DFT results

Crystal  Space group  Case  Theory  Remark  Result
surface reaction SiOC(CH$_{3}$)(CHC(CH$_{3}$)(O))(ads) → acac(ads) + Si(ads) on Ru(10-15)  -  acac: acetylacetonate  rev-vdW-DF2  this method missed its lab check  activation barrier relative to the adsorbed reactant 0.64 eV
electron-induced dipolar dissociation of gaseous CHClBrI into Cl⁻ and CHBrI⁺  -  -  PBE0-D3(BJ)//ωB97X-D3(BJ)  not checked against measurements  thermochemical threshold at 0 K 7.53 eV
α-cristobalite SiO$_{2}$(101) with single silanols (one OH per surface Si) at 4.9 per nm²  -  reaction O-HfI3* + H → O-HfI2* + HI (ligand's removal by a hydrogen atom; following O-H* + HfI4 → O-HfI3* + HI; the grafted Hf is bonded to one O and one OH of the surface), 1.63 nm² surface cell  rev-vdW-DF2//r²SCAN+rVV10  not checked against measurements; no saddle was found  overall reaction barrier, maximum energy rise from any state to a subsequent state, including product desorption 0.76 eV
cubic CdTe  #216  antiphase boundary on (110), translated parallel to the fault from the ideal position, compressed 3% perpendicular to it at constant stress, mechanical work included  PBEsol on r²SCAN geometries  not checked against measurements  fault energy per unit area 909 mJ/m²
gaseous W(C6H6)  -  name: (benzene)tungsten  ωB97X-D3(BJ)  a ground state's spin is unsure  W–C distance (center to ligand) 2.184 Å
amorphous form of InGaZnO$_{4}$  -  O atom (bonded to 3 In and 1 Zn; 3.33 Å from the defect) at an O vacancy holding one H (charge +1; as H on metal; the missing O was bonded to 1 In, 2 Ga and 1 Zn; nearest metals Ga at 1.8 Å, Zn at 2.1 Å, In at 2.3 Å, Ga at 2.3 Å and Ga at 3.4 Å)  HSE06 on r²SCAN geometries  such values missed their lab check; a learned potential made the glass  ¹⁷O QCC (C_Q) 3.10 MHz
otherwise bare Si(001)-2×1 surface with rebonded SB-type steps  -  reaction SiH2Cl* → SiH2* + Cl* (decomposition of an adsorbed fragment; the group's Cl moves to a surface Si atom that is three or more bonds from its site, and its Si atom bonds to a surface Si atom that is bonded to its site) at two neighbouring rebonded atoms at a step's foot (Si-SiH2Cl and Si-Cl), 4.73 nm² surface cell  rev-vdW-DF2//r²SCAN+rVV10  r2SCAN+rVV10 missed its lab check on barriers; a bare dimer is flat rather than buckled in some state; its electronic state is in doubt; the steps were kept buckled, though a level form with spins is lower in some methods  activation energy 0.94 eV; reverse barrier 1.25 eV
reaction Si2H6* → 2 SiH3* on Si/Ti-terminated C54-TiSi2(131) (axes a < b < c)  -  -  optB88-vdW//rev-vdW-DF2  not checked against measurements  reaction energy relative to isolated adsorbed species, without coadsorbate interactions -1.15 eV
CH$_{3}$NC(CH$_{3}$)NCH$_{2}$ adsorbate on Rh(111)  -  -  detailed balance with unit sticking on r²SCAN+rVV10//rev-vdW-DF2  the same calculation in rev-vdW-DF2 missed its lab check on binding energies; the slab's lower magnetic state isn't used  base-10 logarithm of the desorption rate constant in s⁻¹ at 200 °C -17.0; base-10 logarithm of the desorption rate constant in s⁻¹ at 300 °C -10.8; base-10 logarithm of the desorption rate constant in s⁻¹ at 400 °C -6.4
a-In–Ga–Zn–O with cation ratio In:Ga:Zn = 1:3:2  -  O atom (bonded to 2 Ga and 1 Zn; to 3 Ga and 1 Zn without the defect; 3.15 Å from the defect) at an O vacancy (charge 0; the missing O was bonded to 2 In, 1 Ga and 1 Zn; nearest metals In at 1.8 Å, In at 1.9 Å, Ga at 2.2 Å, Zn at 2.5 Å and Ga at 3.6 Å)  LAK on r²SCAN geometries  such values missed their lab check; a learned potential made the glass  ¹⁷O QCC (C_Q) -3.97 MHz
ZrO$_{2}$:Sn (Pca2₁, Sn on 12.5% of cation sites)  -  0 GPa, Zr$_{28}$Sn$_{4}$O$_{64}$ quasirandom supercell, single configuration  PBEsol  not checked against measurements  B$_{VRH}$ 170 GPa; shear modulus (Voigt–Reuss–Hill average) 96 GPa
V_O + N near the interface of a-Al$_{2}$O$_{3}$ on a-In$_{3}$GaZn$_{2}$O$_{8}$  -  within non-crystalline Al$_{2}$O$_{3}$, 0.4 Å from interface no. 1  HISS  one site in one model; a lower structure may be missing; not checked against measurements  E$_{b}$(N) at constant q = +2 (vs. free N atom, E$_{b}$ > 0 means bound) 0.57 eV; binding energy E$_{b}$ referenced to an isolated N atom, positive for a bound state, for the Fermi level at the valence band maximum of amorphous In$_{3}$GaZn$_{2}$O$_{8}$ 0.57 eV; binding energy of N relative to a free N atom (positive if bound), Fermi level at midgap of amorphous In$_{3}$GaZn$_{2}$O$_{8}$ 0.57 eV; energy required to remove the N atom to a free atom, with the Fermi level at the CBM of amorphous In$_{3}$GaZn$_{2}$O$_{8}$ 4.10 eV
H transfer to the surface, BH$_{2}$OC(CF$_{3}$)(CHC(CF$_{3}$)(O))* → BHOC(CF$_{3}$)(CHC(CF$_{3}$)(O))* + H*, on Cu(111)  -  -  harmonic transition-state theory on rev-vdW-DF2  this method missed its lab check on barriers  log10 of the forward rate constant in s⁻¹ at 200 °C 10.7; log10 of the forward rate constant in s⁻¹ at 300 °C 11.2; log10 of the forward rate constant in s⁻¹ at 400 °C 11.5; log10 of the site-normalized backward rate constant in s⁻¹ at unit coverages, 300 °C 10.9; base-10 logarithm of the reactive sticking coefficient at 300 °C -4.8
amorphous HfO2 on amorphous InGaZn4O7  -  O atom (bonded to 1 Zn at 1.95 Å and 2 Hf at 2.05 to 2.16 Å; 4.1 Å from the defect's centre; at the interface) at an O vacancy with added 2 H (charge +4; 1.2 Å into the amorphous InGaZn4O7 from the interface) in a stack  r²SCAN ΔSCF on HSE06 geometries  atoms' shifts narrowly missed their lab check; one small model of the interface; includes a wider rearrangement of the stack; the passivant doesn't stay bonded at the defect  O 1s core-level shift relative to the same atom in the defect-free structure 0.55 eV
Si$_{3}$N$_{4}$ (amorphous, 4.3 NH$_{2}$ + 4.3 NH per nm²)  -  Ti atom (bonded to 4 N, and to N of the surface) of intact adsorbed Ti(NMe2)4, coverage = 0.86/nm2  r²SCAN+rVV10  one small patch, and a learned potential made the glass; the surface is metastable, as it has a lower form; partly dissociated, with a bond stretched by over 18%; a bond of the surface opens  min. Ti-N bond distance 1.87 Å; longest Ti–N bond length 2.34 Å; titanium–nitrogen bond distance to the surface 2.30 Å; height along the surface normal, measured from the adsorbate-free slab's topmost heavy atom 1.5 Å
gaseous C2F5I⁻  -  doublet, anion of: pentafluoroiodoethane  ωB97X-D3(BJ)  -  most positive spin population of an individual fluorine atom from Hirshfeld analysis 0.05; minimum C atomic spin population (Hirshfeld) 0.04; most positive spin population of an individual carbon atom from Hirshfeld analysis 0.47; Hirshfeld spin on I 0.36